DFT results

GGA-PBEsol run on Ir (iridium) [Fm-3m, cubic], Sb solute substituting for Ir at the edge dislocation with Burgers vector 1/2⟨110⟩, Burgers vector b = 1/2⟨110⟩, ξ = ⟨112⟩, glide on (111), linear defect density of 1 per 9.4 Å finished: nearest-neighbor distance of Sb in the bulk = 2.74 Å, Löwdin atomic charge on Sb (bulk) = 0.17 e